Formula	Method	Closest atomic contact across the interface [Å]	Dipole-induced potential shift at the interface [eV]
film of SrAg5(10-10) [P6/mmm] on cesium lead bromide (100) [Pm-3m]	r2SCAN+rVV10	2.76	-0.901
film of SrSn2As2(0001) [R-3m] on yttrium scandate (110) [Pnma]	r2SCAN+rVV10	2.13	1.44